Simulation summary

formula	space group	case	method	remark	result	expt.
KNaTi2Te4(010) slab	P2/c	-	r2SCAN meta-GGA	-	surface energy 0.24 J/m2	-
Ce2ReN3	Immm	-	r2SCAN meta-GGA	-	shear modulus 96 GPa; Young's modulus 249 GPa	-
Ca5Bi6NiO12Cl6	Pm	-	r2SCAN meta-GGA	-	formation energy -2.05 eV/atom	-
Cu4SiO6	I-42d	-	r2SCAN+U	-	largest altermagnetic splitting 0.78 eV; mean altermagnetic splitting 0.174 eV; lead of the best altermagnetic order over the best other 0.4 meV per magnetic atom	-
Fe2Be13B4	R-3m	-	r2SCAN meta-GGA	-	density 3.21 g/cm³; cohesive energy 4.36 eV/atom; states at Fermi level 0.079 per eV per atom	-
Pd9Te	Cmmm	double counting: fixed, bands: pbesol, kelvin: 600	PBEsol+DMFT at 600 K with a fixed double counting	-	magnetic ions' share of the states at the poorer edge of the gap by DMFT, taken as 0 if there is no gap or a wide band sets it 0.00 %	-
NaMn4N4(100) slab	I4/m	-	r2SCAN meta-GGA	-	surface energy 1.24 J/m2	-
CoRu	Pmma	-	r2SCAN meta-GGA	-	shear modulus 131 GPa; Young's modulus 334 GPa	-
Y5C3P	Cm	-	r2SCAN meta-GGA	-	net magnetic moment 0.00 μB/atom	-
Fe2PdAl3	Pmmm	-	r2SCAN meta-GGA	-	volume 13.1 Å³/atom	-
FeWCl6	Cm	-	r2SCAN+U+rVV10	-	shear modulus 7 GPa; Young's modulus 19 GPa	-
Al2S3	I-42d	-	r2SCAN meta-GGA	-	net magnetic moment 0.00 μB/atom	-
Cs2MgTe2	Ibam	-	r2SCAN+rVV10	-	formation energy -1.29 eV/atom	-
Nd6Fe2Ga(100) slab	Immm	-	r2SCAN meta-GGA	-	work function 2.75 eV	-
Sr4CaSi2	C2/m	-	r2SCAN meta-GGA	the magnetic order is undecided	net magnetic moment 0.02 μB/atom	-
ScIrSb	F-43m	-	r2SCAN meta-GGA	-	bulk modulus 136 GPa	-
Ag2InSbO6	Ibca	-	r2SCAN+rVV10	-	largest atomic moment 0.44 μB; magnetisation 0.00 T; lead of parallel spins over the best other order -25 meV per magnetic atom	-
LaAu3Zn5	Cmcm	-	r2SCAN meta-GGA	-	volume 19.0 Å³/atom	-
Co2FeRuS5	I-4	-	r2SCAN+rVV10	-	density 5.17 g/cm³; energy above competing phases 86 meV/atom; cohesive energy 4.62 eV/atom; states at Fermi level 0.20 per eV per atom	-
Sc3InSe6	P-6m2	-	r2SCAN+rVV10	-	net magnetic moment 0.00 μB/atom	-
InAlHfO5	P2/m	-	r2SCAN+rVV10	-	density 6.57 g/cm³; cohesive energy 6.44 eV/atom	-
Fe3AlC(01-12) slab	R-3m	-	r2SCAN meta-GGA	-	work function 4.36 eV	-
MnGaSi	P4/mmm	-	r2SCAN meta-GGA	-	largest atomic moment 2.27 μB; magnetisation 0.59 T; size of the spin polarisation at Fermi level 18 %; lead of parallel spins over the best other order 7 meV per magnetic atom	-
LiMg2VNi2	I41/amd	-	r2SCAN meta-GGA	-	net magnetic moment 0.10 μB/atom	-
MgBeS2	I-42d	-	r2SCANh	-	volume 18.1 Å³/atom	-
B2Sb	C2/m	-	the learned potential PET-MAD, at its own relaxed structure and not DFT's	-	volume in a learned potential, at its own relaxed structure 15.67 Å³ per atom; formation energy in a learned potential, at its own relaxed structures -0.007 eV per atom; energy above rivals in a learned potential, at its own relaxed structures 14 meV per atom	-
Cu2W4O13	C2/m	-	HSE06 hybrid DFT	-	theoretical least direct gap 1.63 eV; theoretical band gap with spin-orbit coupling 1.47 eV; density 6.85 g/cm³; energy above competing phases 8 meV/atom	-
Sn2GeAs4	C2/m	-	r2SCAN+rVV10	-	volume 26.8 Å³/atom	-
B20 MnGe(210) slab	-	-	DFT (PBEsol)	-	work function 4.65 eV	-
K2Ba10Ca2Ni7O27	C2	-	r2SCAN meta-GGA	-	density 5.63 g/cm³; energy above competing phases 23 meV/atom; cohesive energy 4.92 eV/atom; states at Fermi level 0.31 per eV per atom	-
AgSbS2	Pnma	-	r2SCAN meta-GGA	-	density 5.37 g/cm³; energy above competing phases 28 meV/atom; cohesive energy 3.07 eV/atom	AgSbS2 (miargyrite, C2/c): density 5.25 g/cm³ (specific gravity of mineral)
Sn2VO3(BO3)	P21	-	r2SCAN+rVV10	-	net magnetic moment 0.00 μB/atom	-